Calculated properties

formula & space group & case & method & remark & result & expt. \\
\hline
SnGeO4 & Cmmm & +1% biaxial strain in the (001) plane & DFT (PBE) & - & energy relative to the unstrained cell 1.740 meV/atom; mean in-plane stress, positive in tension 2.790 GPa & - \\
gallium aluminum nitride (Ga$_{3}$AlN$_{4}$) & P$\bar{4}$3m & -0.5% uniaxial deformation along [111] & DFT (PBEsol) & without LO-TO splitting & highest zone-center phonon 696 cm-1 & - \\
wurtzite InAs & P6$_{3}$mc & - & DFT (PBE) & - & lattice constant a 4.368 Å; lattice constant c 7.175 Å; density 5.315 g/cm³; mean distance to the nearest neighbour 2.678 Å; shortest distance from As to its first shell of neighbours 2.678 Å; longest distance from As to its first shell of neighbours 2.687 Å & a = 4.274 Å (wurtzite); InAs (F-43m): density = 5.68 g/cm³ (300 K) \\
FeCrSiGe & P21 & -0.5% biaxial strain in the (100) plane & MACE-MPA-0 (machine-learned potential) & - & volume 12.4 Å³/atom & - \\